gaseous CoCp(SMe2), name: (cyclopentadienyl)(dimethyl sulfide)cobalt
functional: ωB97M-V//ωB97X-D3(BJ)
Co 3d AO contribution to the ionized MO (vertical ionization): 91 %
C 2p AO contribution to the ionized MO (vertical ionization): 6 %
root-mean-square (RMS) radius of the orbital from which the electron is removed in vertical ionization: 1.0 Å